Calculated properties

V4CrSe4 [I4/m] by PBEsol -> DOS within ~0.2 eV of E_F 0.432 states/eV per atom
Na2TlNbO4 [I-42m, #121], -1% biaxial strain in the (110) plane by mTASK -> hole conductivity effective mass (directional harmonic mean) 2.038 m_0
Nb2Sn2S7Se [P3m1, #156] by TM (remark: doubtful: it includes the strain energy of another functional's geometry) -> ΔE_f -0.78 eV per atom
C2F6Hg2O6S2 [P-1, #2], at 1.5 GPa by rVV10 (remark: doubtful) -> electron effective mass 5.89 m_0
LiNiO6I [P312] by HSE06 -> computed minimum direct band gap 3.202 eV, hole conductivity effective mass (directional harmonic mean) 2.739 m_0
MoCo4Al5 [P4/mmm, #123] by OFR2 -> DOS within ~0.2 eV of E_F 0.617 states/eV per atom
Ba2CaRuSe6 [I4/m], -2.4% biaxial strain in the (001) plane by PBEsol -> mean atomic volume 25.8 Å^3/atom
SnMo3S2Se4Te2 [P3m1] by rev-vdW-DF2 -> calculated density 6.570 g/cm³, average distance from each atom to its closest neighbor 2.701 Å, unit cell dimension a 3.289 Å, cell parameter along the c axis 28.10 Å, ⟨d_NN⟩ (Sn site, 6-fold coordination) 3.289 Å
Ba3CaGe2O9 [P-3m1, #164] by MACE-MPA-0 (machine-learned potential) -> bulk modulus 96 GPa
WCo4Rh4 [Cm], +2% biaxial strain in the (100) plane, other dimensions held by HSE12 (remark: doubtful: the run may have ended in a false, metastable or unconverged electronic or spin state) -> DOS within ~0.2 eV of E_F 0.335 states/eV per atom, electron spin polarization in an energy window around E_F -30.45 %, maximum atom-resolved spin moment 2.416 Bohr magnetons
AsS2 [C2/m, #12], +2% uniaxial strain along [010] by evGW0@PBEsol -> computed minimum direct band gap 2.076 eV
Sn2TiSSe5 [P3m1, #156] by LDA -> elastic stiffness constant C44 9.52 GPa, ν_VRH 0.263